Calculated properties

Cs₂TlScS₄ in Fddd by r²SCAN+rVV10 → field gradient Vzz (Sc) -1.09 ×10²¹ V/m², field gradient's asymmetry (Sc) 0.30, quadrupole coupling size (Sc) 5.81 MHz, highest NQR line (Sc) 1.23 MHz, field gradient Vzz (S) 13.3 ×10²¹ V/m², field gradient's asymmetry (S) 0.09
NaPu₂F₇ in R3̄m by r²SCAN+U → field gradient Vzz (Na) 0.39 ×10²¹ V/m², field gradient's asymmetry (Na) 0.00, quadrupole coupling size (Na) 0.984 MHz, highest NQR line (Na) 0.492 MHz
Tl₂Cu₃(AsF₆)F₆ in R3̄m by r²SCAN+U+rVV10 → field gradient Vzz (Tl) 1.98 ×10²¹ V/m², field gradient's asymmetry (Tl) 0.00, field gradient Vzz (Cu) -6.63 ×10²¹ V/m², field gradient's asymmetry (Cu) 0.19, quadrupole coupling size (Cu) 35.3 MHz, highest NQR line (Cu) 17.7 MHz
Y₅Sc₄Pt₄ in I4/m by r2SCAN → field gradient Vzz (Sc) 4.07 ×10²¹ V/m², field gradient's asymmetry (Sc) 0.10, quadrupole coupling size (Sc) 21.6 MHz, highest NQR line (Sc) 4.63 MHz
Rb₂NpO₂F₄ in C2/m by r²SCAN+U → field gradient Vzz (Rb) -2.28 ×10²¹ V/m², field gradient's asymmetry (Rb) 0.53, quadrupole coupling size (Rb) 7.36 MHz, highest NQR line (Rb) 3.85 MHz, field gradient Vzz (O) 3.10 ×10²¹ V/m², field gradient's asymmetry (O) 0.04
Rb₂KGeBr₅ in Cmc2₁ by r²SCAN+rVV10 → field gradient Vzz (K) 1.50 ×10²¹ V/m², field gradient's asymmetry (K) 0.51, quadrupole coupling size (K) 2.19 MHz, highest NQR line (K) 1.14 MHz, field gradient Vzz (Ge) -4.91 ×10²¹ V/m², field gradient's asymmetry (Ge) 0.79
ZnCrF5 in P21/c by r²SCAN+U → field gradient Vzz (Zn) 6.33 ×10²¹ V/m², field gradient's asymmetry (Zn) 0.96, quadrupole coupling size (Zn) 18.7 MHz, highest NQR line (Zn) 4.97 MHz, field gradient Vzz (Cr) 2.73 ×10²¹ V/m², field gradient's asymmetry (Cr) 0.31
FeCl2F2 in Cmmm by r²SCAN+U+rVV10 → field gradient Vzz (F) -7.59 ×10²¹ V/m², field gradient's asymmetry (F) 0.39
(H₃O)(HF)F in P2₁/c by r²SCAN+rVV10 → field gradient Vzz (O) -13.1 ×10²¹ V/m², field gradient's asymmetry (O) 0.13, quadrupole coupling size (O) 8.10 MHz, highest NQR line (O) 2.42 MHz
RaCe₂MnS₅ in I4/mcm by r2SCAN → field gradient Vzz (Ra) -8.72 ×10²¹ V/m², field gradient's asymmetry (Ra) 0.07, field gradient Vzz (Mn) -3.85 ×10²¹ V/m², field gradient's asymmetry (Mn) 0.03, quadrupole coupling size (Mn) 30.7 MHz, highest NQR line (Mn) 9.21 MHz
BaCa2SbAs in P4mm by r²SCAN+rVV10 → field gradient Vzz (Ba) -5.17 ×10²¹ V/m², field gradient's asymmetry (Ba) 0.00, quadrupole coupling size (Ba) 29.5 MHz, highest NQR line (Ba) 14.8 MHz, field gradient Vzz (Ca) -4.37 ×10²¹ V/m², field gradient's asymmetry (Ca) 0.22
Fe2Pd7Pt2 in P-1 by r2SCAN → field gradient Vzz (Fe) -1.18 ×10²¹ V/m², field gradient's asymmetry (Fe) 0.69
Er3Cu4Si4 in Immm by r2SCAN → field gradient Vzz (Cu) -2.06 ×10²¹ V/m², field gradient's asymmetry (Cu) 0.63, quadrupole coupling size (Cu) 10.9 MHz, highest NQR line (Cu) 5.82 MHz
CuIn₂Se₃I in Cm by r²SCAN+rVV10 → field gradient Vzz (Cu) 2.30 ×10²¹ V/m², field gradient's asymmetry (Cu) 0.43, quadrupole coupling size (Cu) 12.2 MHz, highest NQR line (Cu) 6.31 MHz, field gradient Vzz (I) 51.4 ×10²¹ V/m², field gradient's asymmetry (I) 0.67
Pd₂CuGe in Cmcm by r2SCAN → field gradient Vzz (Pd) -3.78 ×10²¹ V/m², field gradient's asymmetry (Pd) 0.59, quadrupole coupling size (Pd) 60.3 MHz, highest NQR line (Pd) 17.1 MHz, field gradient Vzz (Cu) -2.40 ×10²¹ V/m², field gradient's asymmetry (Cu) 0.44
Ba2Au5Ga4 in Fmmm by r2SCAN → field gradient Vzz (Ba) 8.01 ×10²¹ V/m², field gradient's asymmetry (Ba) 0.88, quadrupole coupling size (Ba) 45.7 MHz, highest NQR line (Ba) 25.7 MHz, field gradient Vzz (Ga) -4.70 ×10²¹ V/m², field gradient's asymmetry (Ga) 0.86
Ba2In2Bi5 in P4/mmm by r²SCAN+rVV10 → field gradient Vzz (In) -6.07 ×10²¹ V/m², field gradient's asymmetry (In) 0.00, quadrupole coupling size (In) 113 MHz, highest NQR line (In) 18.9 MHz
ordered In₀.₂₅Ga₀.₂₅Al₀.₅Br₂ in P3̄m1 by r²SCAN+rVV10 → field gradient Vzz (In) -3.49 ×10²¹ V/m², field gradient's asymmetry (In) 0.00, quadrupole coupling size (In) 65.1 MHz, highest NQR line (In) 10.8 MHz, field gradient Vzz (Ga) -0.82 ×10²¹ V/m², field gradient's asymmetry (Ga) 0.00
Ti₂CuGa₃ in Fmmm by r2SCAN → field gradient Vzz (Cu) -0.13 ×10²¹ V/m², field gradient's asymmetry (Cu) 0.98, quadrupole coupling size (Cu) 0.718 MHz, highest NQR line (Cu) 0.413 MHz
Cu₂MgSiSe₂S₂ in C2 by r2SCAN → field gradient Vzz (S) 10.3 ×10²¹ V/m², field gradient's asymmetry (S) 0.08, quadrupole coupling size (S) 17.3 MHz, highest NQR line (S) 8.65 MHz
chalcopyrite MgSiAs₂ by r2SCAN → field gradient Vzz (Mg) 1.16 ×10²¹ V/m², field gradient's asymmetry (Mg) 0.00, quadrupole coupling size (Mg) 5.59 MHz, highest NQR line (Mg) 1.68 MHz, field gradient Vzz (Si) 0.26 ×10²¹ V/m², field gradient's asymmetry (Si) 0.00
CsCuAm₂Se₄ in Cmcm by r²SCAN+rVV10 → field gradient Vzz (Cs) 4.07 ×10²¹ V/m², field gradient's asymmetry (Cs) 0.80, quadrupole coupling size (Cs) 0.337 MHz, highest NQR line (Cs) 0.067 MHz, field gradient Vzz (Cu) -1.81 ×10²¹ V/m², field gradient's asymmetry (Cu) 0.75
ScNi₂Sn in P6₃/mmc by r2SCAN → field gradient Vzz (Sc) -1.97 ×10²¹ V/m², field gradient's asymmetry (Sc) 0.00, quadrupole coupling size (Sc) 10.5 MHz, highest NQR line (Sc) 2.24 MHz, field gradient Vzz (Ni) -3.93 ×10²¹ V/m², field gradient's asymmetry (Ni) 0.00
K₂AgIrBr₆ in R3̄ by r²SCAN+rVV10 → field gradient Vzz (Br) 43.1 ×10²¹ V/m², field gradient's asymmetry (Br) 0.06, quadrupole coupling size (Br) 322 MHz, highest NQR line (Br) 161 MHz